Calculated properties

Crystal  Space group  Method  Remark  ΔE_mix vs. P-43m LiSrIn3P4 and P-43m LiSrAl3P4 [meV per atom]
LiSrAlIn2P4  P-42m  PW91  doubtful: it includes the strain energy of another functional's geometry  -11.86